DFT-r2SCAN gives TaPt2Cu2 (space group #12) an elastic constant (C44) of 114 GPa, an elastic constant (C55) of 68.3 GPa, an elastic constant (C66) of 122 GPa, an elastic constant (C15) of 11.0 GPa, an elastic constant (C25) of 0.6 GPa and an elastic constant (C35) of -36.5 GPa.

r2SCAN+rVV10 predicts that La3Y5Se8 (space group R-3m) has an electrons per atom (filled shells, La 5d) of 2.2, an electrons per atom (filled shells, La 4f) of 0.2, a band centre from the Fermi level (filled shells, La 4f) of -2.25 eV, an electrons per atom (filled shells, Y 4d) of 2.1, an electrons per atom (filled shells, Se 4p) of 4.5 and a band centre from the Fermi level (filled shells, Se 4p) of -4.97 eV.

DFT-r2SCAN predicts that AcMgZn2In (space group #119) has a volume of 23.8 Å³ per atom.

DFT-r2SCAN predicts that Sc2PSe (space group #166) has a states at the Fermi level of 0.39 per eV per atom.

r2SCAN+U predicts that CdCoGe2O6 (space group C2/c) has a Neel temperature of 15 K, a mean field temperature of 23 K, a Curie Weiss temperature of -0.12 K, a magnon bandwidth of 5.9 meV, a fastest magnon speed of 1.5 km/s and a slowest magnon speed of 0.85 km/s.

r2SCAN+rVV10 gives C16H12F3NO4S (space group #2) an energy above hull of 284 meV/atom, a cohesive energy of 5.07 eV/atom and a density of 1.67 g/cm³.

r2SCAN+rVV10 gives CsAcMgTe3 (space group P21/m) an electrons per atom (filled shells, Cs 5p) of 6.0, a band centre from the valence band top (filled shells, Cs 5p) of -7.98 eV, an electrons per atom (filled shells, Ac 6d) of 1.9, an electrons per atom (filled shells, Ac 5f) of 0.4, a band centre from the valence band top (filled shells, Ac 5f) of -1.81 eV and an electrons per atom (filled shells, Te 5s) of 1.8.

r2SCAN shifted to the HSE06 gap gives Ag3(SO4)Cl (space group P-43m) a refractive index at long wavelengths of 1.87, an electronic permittivity of 3.50, a refractive index at 589 nm of 1.90, a Abbe number of 37, an onset of direct absorption at 1 per μm of 4.54 eV and a calculated onset above band gap of 1.70 eV.

r2SCAN shifted to the HSE06 gap gives Sr4Ta2O9 (space group #14) an onset of direct absorption at 1 per μm of 5.55 eV, a calculated onset above band gap of 0.25 eV, an onset of direct absorption at 10 per μm of 5.80 eV, a direct absorption at 589 nm of 0.00 per μm and an efficiency of an ideal solar cell 0.5 μm thick by direct absorption of 0.0 %.

DFT-r2SCAN predicts that Sc4Pd3Zn2 (space group C2/m) has a unscreened plasma energy of free electrons of 3.57 eV, a least unscreened plasma energy over polarisations of 3.29 eV, a lowest plasmon of 12.14 eV, a plasmonic quality −ε1/ε2 at 633 nm of 0.06, a sunlight absorbed by an opaque piece of 44 % and a daylight through a 10 nm film of 37 %.

DFT-r2SCAN gives Mg14AgGa (space group #38) a plasma frequency of 5.43 eV, a rms Fermi velocity of 8.20 ×10⁵ m/s, a resistivity times mean free path of 14.5 ×10⁻¹⁶ Ω m², a lowest plasma frequency of 5.24 eV, a highest plasma frequency of 5.53 eV and a resistivity times mean free path along best axis of 14.0 ×10⁻¹⁶ Ω m².

r2SCAN+U gives BaMnRuO6 (space group #149) an elastic constant (C11) of 192 GPa, an elastic constant (C12) of 113 GPa, an elastic constant (C13) of 57.4 GPa, an elastic constant (C33) of 112 GPa, an elastic constant (C44) of 31.9 GPa and an elastic constant (C15) of -20.9 GPa.